Computed values

## (40-1) Hg2Ge2AsP3 surface (#5)
DFT (r2SCAN) results
specific surface energy: 0.57 J/m²

## AgAuSiTe3 (Cc), temperature: 300
Boltzmann equation in PET-MAD, on a structure that the potential relaxed and DFT didn't results
MLIP-BTE fraction of phonon thermal conductivity arising from intermode tunneling at 300 K: 24.21 %
MLIP-BTE ratio of four-phonon to total scattering for heat-conducting modes at T = 300 K: 24.0 %
phonon mean-free-path at a normalised accumulated thermal conductivity of 0.5 at 300 K (Peierls–Boltzmann equation, ML interatomic potential): 13.0 nm
MLIP lattice thermal conductivity in the a direction at 300 K from the phonon BTE: 0.34 W/m·K
phononic thermal conductivity κph parallel to the crystallographic b axis at 300 K from the BTE with a machine learning potential (MLP): 0.40 W/m·K
lattice thermal conductivity κL in the c direction at 300 K from the phonon BTE with a machine learning interatomic potential: 0.56 W/m·K

## Si28BC31P4 (P-43m)
DFT (r2SCAN) results
magnetization M: 0.00 μB/atom

## In2TiSe5 (#2)
G₀W₀@r2SCAN results
fast impact-ionisation onset E_onset (electrons, G0W0): 2.7 eV
fast impact ionisation onset E_onset for holes (G₀W₀): 2.5 eV
hot-electron lifetime 15 eV above the conduction band edge (G0W0): 0.52 fs
computed G0W0 band gap used for the impact ionization rates: 1.02 eV

## Co2OsSi4 (I41/a), (123) surface, no spin
DFT (r2SCAN) results
specific surface energy: 2.04 J/m²

## IrSbS3 (Pnma)
DFT (r2SCAN) results
magnetization M: 0.00 μB/atom

## Ni2Cu5Be (P4/mmm), spin-orbit: if heavy
DFT (r2SCAN) results
r2SCAN resistivity of a square wire of width 8 nm at 300 K, including any spin-orbit correction: 11.6 micro-ohm cm

## Heusler Co2FeGa
r2SCAN, from the optical spectrum results
Drude plasma frequency: 5.96 eV